the reaction Zn(C2H5)* + H* → Zn* + C2H6* on Co(0001) / rev-vdW-DF2 / zinc-carbon distance in the activated complex (bond being broken) 2.18 angstrom / C–H distance in the transition state, forming bond 1.66 angstrom / magnitude of the imaginary frequency at the transition state in the rigid-slab approximation 1161 cm^-1 / net Bader charge on the adsorbate in the activated complex 0.19 e / ZPVE correction to the forward barrier height -0.09 eV
Zn(C2H5)* → Zn* + C2H5* on Ni(111) / rev-vdW-DF2 / zinc-carbon distance in the activated complex (bond being broken) 2.18 angstrom / magnitude of the imaginary frequency at the transition state in the rigid-slab approximation 149 cm^-1 / net Bader charge on the adsorbate in the activated complex 0.16 e / ZPVE correction to the forward barrier height -0.06 eV
reaction Zn(C2H5)(acac)* → Zn(acac)* + C2H5* on Ru(0001), acac: acetylacetonate / rev-vdW-DF2 / zinc-carbon distance in the activated complex (bond being broken) 2.30 angstrom / magnitude of the imaginary frequency at the transition state in the rigid-slab approximation 140 cm^-1 / net Bader charge on the adsorbate in the activated complex -0.26 e / ZPVE correction to the forward barrier height -0.03 eV
Zn(C2H5)* + H* → Zn* + C2H6* on the W(110) surface / rev-vdW-DF2 (remark: a lower path, on which other bonds change too, may exist) / zinc-carbon distance in the activated complex (bond being broken) 2.25 angstrom / C–H distance in the transition state, forming bond 1.61 angstrom / magnitude of the imaginary frequency at the transition state in the rigid-slab approximation 1282 cm^-1 / net Bader charge on the adsorbate in the activated complex -0.15 e / ZPVE correction to the forward barrier height -0.08 eV